First-principles data

| Formula | Space group | Functional | DMC correction to the cohesive energy [eV atom⁻¹] |
|---|---|---|---|
| NaAl(CO3)(OH)2 | Imma | diffusion Monte Carlo on cohesion (with LDA's fixed nodes, against r2SCAN) | -0.02 |